Crystal, Case, Functional, Remark, Result
interfacial diffusion of F at the Rh(111)/α-Al₂O₃(0001) coincidence interface with Al termination, "periodic interface cell with 3:1 surface cells, 30° between the lattices, Al₂O₃ strain -2.2% × -2.2%", DFT-r2SCAN, this method missed its lab check; an idealized interface; some host atoms leave their sites in the lowest form; the cell's two interfaces act on each other across the thin layer, Em of interstitial F along [1̄01] 0.64 eV; Em of interstitial F along [12̄1] 0.64 eV
interphase-boundary diffusion of F along coincidence-matched Mo(110)/Ti-terminated TiN(111), "periodic interface cell with 14:13 surface cells, 0.8° between the lattices, TiN strain 0.2% × -2.7%", DFT-PBEsol, the same calculation in r2SCAN missed its lab check; an idealized interface, Em of interstitial F along [1̄11] 1.36 eV; Em of interstitial F along [11̄2] 1.36 eV